Q: What does DFT-r2SCAN give for NaCoGeO4 [C2/m, #12] (spin polarisation off)?
A: The density is 5.53 g/cc and the atomisation energy per atom is 4.52 eV/atom.

Task: estimate the DFT-r2SCAN result for Mn4Ni3Be5 [P-6m2, #187].
Answer: formation energy -0.18 eV/atom